[DFT-PBE] Sr3H2Br4 (space group P21/m), no spin: density = 3.93 g/cm3, cohesive energy = 3.27 eV/atom
[DFT-PBE] Nb4O5 (space group Cmmm): density = 6.67 g/cm3, formation energy ΔEcp relative to the most competing phases = 10 meV per atom, cohesive energy = 7.02 eV/atom, DOS(EF) = 0.25 per eV per atom
[DFT-PBE] Li₅Sb (space group P6/mmm): density = 2.47 g/cm3, cohesive energy = 2.21 eV/atom, DOS(EF) = 0.11 per eV per atom
[r²SCAN+U+rVV10] Mn₂Ge₃O₈ (space group P6₃mc): density = 5.36 g/cm3, formation energy ΔEcp relative to the most competing phases = 61 meV per atom